{"formula": "InGa2As2Sb", "sg": "I-4m2", "case": "+3.6% shear strain between [110] and [001]", "xc": "PET-OMat-S (machine-learned potential)", "min. optical phonon freq. at Γ (imag. as negative) [cm-1]": 53.99}
{"formula": "ScTlSe2", "sg": "R-3m", "xc": "r²SCAN", "min. optical phonon freq. at Γ (imag. as negative) [cm-1]": 44.94}
{"formula": "PtSeTe", "sg": "P3m1", "case": "at 1.5 GPa", "xc": "r2SCAN+rVV10", "min. optical phonon freq. at Γ (imag. as negative) [cm-1]": 130.4}
{"formula": "CuCd2GaS4", "sg": "I-42m", "case": "-2.4% biaxial strain in the (100) plane", "xc": "PET-MAD-S 1.6 (machine-learned potential)", "min. optical phonon freq. at Γ (imag. as negative) [cm-1]": 56.24}